When Cl on O's site next to Li on Ga's site in β-Ga2O3 (C2/m) (in its lowest form at each charge) is calculated with DD-r²SCAN (remark: not checked against measurements), the V_rel (q = 0) is 9.1 Å³. When antipolar o-Hf0.5Zr0.5O2 (Pbca) with 6.25% Y cation substitution compensated by 1.56% vacancies on the O sublattice (epitaxial constraint: polar phase (111), biaxial strain -1%, orientation of lowest energy for this phase, 1 SQS, Hf15Zr15Y2O63) is calculated with HSE06 on r²SCAN+rVV10 geometries (remark: not checked against measurements), the ΔE_HOMO relative to the polar Pca2_1 film, aligned at the anions is -0.10 eV and the ΔE_CBM vs polar Pca21 film (anion alignment) is 0.00 eV. We ran PBE0-D3(BJ)//ωB97X-D3(BJ) on the gas-phase dissociation TiCl3(acac) → TiCl3 + acac (acac: acetylacetonato) (remark: not checked against measurements) and found that its BDE(0 K) is 3.74 eV. We ran DD-PBE0 on HSE06 geometries on a N monovacancy (VN) in disilicon dinitride oxide (Cmc2_1) (charge 0, spin 1/2, about C1 symmetry, nucleus: Si with 1 O at 1.65 Å and 2 N at 1.77 Å, 2.77 Å from the atom with the most spin) (remark: a lower, rearranged state exists; the state is in doubt) and found that its spin density integrated over the atom's Voronoi cell is 0.112 electrons. We ran transition-state theory on optB88-vdW//r²SCAN+rVV10 on the reaction [C2H3O2]* + Ru(C6H6)(chd) → [C2H3O2]Ru(C6H6)* + chd (Ru(C6H6)(chd) = (benzene)(1,3-cyclohexadiene)ruthenium) at a full inhibitor layer of acetic acid (bound by AcOH → C2H3O2* + ½ H2; 5.6 per nm²) on bare TiN(100) (1.78 nm² cell, gas at 10 Pa) (remark: not checked against measurements; a spectator ligand has slipped on or left its metal; with estimated vibrations) and found that its −kB d ln k_des/d(1/T) of the gaseous product at 250 °C is 0.57 eV and its decadic logarithm of the rate constant for release of the gaseous product from the surface in s⁻¹ at 250 °C is 10.3. We ran r²SCAN+rVV10 on Si3H8 adsorbed on Si(100)-p(2×2) (bare surface, buckled dimers) (simulation cell cross-section 1.18 nm²) and found that its energy of molecular adsorption, with negative values meaning bound is -0.77 eV. When a Ga atom (bonded to 4 O; 2.64 Å from the defect) at an O vacancy (charge +2; the missing O was bonded to 1 In, 1 Ga and 2 Zn; nearest metals Zn at 2.1 Å, In at 2.2 Å, Zn at 2.3 Å, Ga at 2.6 Å and Ga at 3.6 Å) in amorphous InGaZnO4 (cooled at 3 K/ps) is calculated with HSE06 on r²SCAN geometries (remark: such values missed their lab check; a learned potential made the glass; includes a lasting rearrangement of the glass; the sign means little, as η is near 1), the ⁷¹Ga quadrupolar coupling constant C_Q is 21.3 MHz. We ran PBEsol ΔSCF on r²SCAN+rVV10 geometries on a C atom (bonded to 3 H and C; one of 3 alike) of intact adsorbed GaEt3 on hydroxyl-terminated α-Al2O3(0001) at a bridging OH coverage of 15.3 nm⁻² (at a coverage of 0.73/nm²) (remark: not checked against measurements) and found that its ΔEB(C 1s) relative to C bound to 3 H and C in the free Ga(C2H5)3 molecule is -1.48 eV. We ran PBEsol on r²SCAN+rVV10 geometries on the RuAl(110)/wz-GaN(0001)/RuAl(110) stack in short circuit (8 cation layers, CsCl-type RuAl pseudomorphic to the film, single ferroelectric domain, abrupt junctions) (remark: not checked against measurements; the electrode is strained by up to 7.6%) and found that its E⊥ in the film (normal to the film plane, negative if opposing P) is 2.0 MV/cm. When the aqueous conversion of [Hf(HO2)2(O2)(OH)2]²⁻ (pentagonal bipyramidal, singlet, ligand bound by 4 O and 1 OH, protonated at O and coordinated O) to [Hf(HO2)3(OH)3]²⁻ (pentagonal bipyramidal, singlet, ligand bound by 3 O and 1 OH, protonated at O ×2 and coordinated O) (balanced by liquid water; ligand, in any protonation state: peroxide) is calculated with ωB97M-V/SMD//B3LYP-D4 with 12 explicit outer waters and a learned potential's vibrations (remark: not checked against measurements; unsure by about 10 kJ/mol), the standard Gibbs free energy change at 25 °C is 8.0 kJ/mol. We ran transition-state theory on HSE06-D3(BJ)//r²SCAN+rVV10 on the reaction O-H* + Mo(NtBu)2(NMe2)2 → O-Mo(NtBu)2(NMe2)* + HNMe2 (Mo(NtBu)2(NMe2)2 = bis(tert-butylimido)bis(dimethylamido)molybdenum) at a full inhibitor layer of butylphosphonic acid (bound by BuPO3H2 + OH* → PC4H10O3* + H2O; 3.4 per nm²) on a-SiO2 with an OH site density of 4.1 sites/nm² (at a gas pressure of 10 Pa, in a 1.45 nm² simulation cell) (remark: not checked against measurements; from a constrained structure, not a true saddle; one patch of a glass that a learned potential made; the slab has a lower form; with estimated vibrations) and found that its log10 of the rate constant from the adsorbed state in s⁻¹ at 250 °C is -43.4. We ran r²SCAN+rVV10//rev-vdW-DF2 on SiF3I adsorbed on the Si-terminated NiSi2(111) surface (remark: the same calculation in rev-vdW-DF2 missed its lab check on binding energies) and found that its adsorption free energy in the harmonic approximation at 200 °C and 10 Pa is 0.86 eV, its adsorption free energy in the harmonic approximation at 300 °C and 10 Pa is 1.10 eV and its adsorption free energy in the harmonic approximation at 400 °C and 10 Pa is 1.34 eV. We ran DD-PBE0 on substitutional N on the O site in amorphous In-Ga-O (In:Ga = 1:1) (remark: a learned potential made the glass; not checked against measurements, and a related check on crystals missed) and found that its O vacancy filling energy standard deviation across sites (½N2 as the source, initial charge 0, final charge -1, Fermi energy at the CBM) is 0.56 eV and its O vacancy filling energy standard deviation across sites (½N2 as the source, initial charge +2, final charge -1, Fermi energy at the CBM) is 0.99 eV. We ran HSE06-D3(BJ) on r²SCAN+rVV10 geometries on a parallel bilayer of InSe in AbbA BccB stacking (under a vertical pressure of 8 GPa, sites lettered from the bottom, anions in capitals) (remark: not checked against measurements; rough at this method's coarser settings) and found that its electrostatic potential of the top vacuum region relative to the bottom one is 6.1 mV. When the reaction SiHCl3(g) → SiHCl2* + Cl* (dissociative adsorption) at the two atoms of one dimer (bare Si and bare Si) on otherwise H-covered Si(001)-2×1, with one P atom in the nearest like top site that isn't bonded to the site (no H on P, 2.36 nm² cell) is calculated with transition-state theory on r²SCAN+rVV10 (remark: this method missed its lab check on barriers), the log10 r (r in s⁻¹ per free site), from the gas phase at 1 Torr and 400 °C is 2.0, the log10 r (r in s⁻¹ per free site), from the gas phase at 1 Torr and 600 °C is 1.9, the log10 r (r in s⁻¹ per free site), from the gas phase at 1 Torr and 800 °C is 1.9, the log10 r (r in s⁻¹ per free site), from the gas phase at 1 Torr and 1000 °C is 1.9, the log₁₀ of the first-order rate constant for reaction from the adsorbed state, in s⁻¹, at 400 °C is 10.5 and the log₁₀ of the first-order rate constant for reaction from the adsorbed state, in s⁻¹, at 600 °C is 10.8. We ran rev-vdW-DF2 on H transfer from adsorbed CH2CCHC to the Ni/Si-terminated NiSi(010) surface (unit cell with b < a < c) to give CHCCHC* and H* (remark: this method missed its lab check; the surface itself rearranges) and found that its activation energy from the adsorbed reactant is 1.20 eV.